Within HSE06, tetragonal InGa₂P₃ (indium gallium phosphide) [I4̄m2] is found to have a theoretical smallest direct gap of 2.103 eV.
tetragonal AlBP₂ [P4̄m2] was studied in PBEsol+D3(BJ), where its theoretical band gap equals 0.42 eV.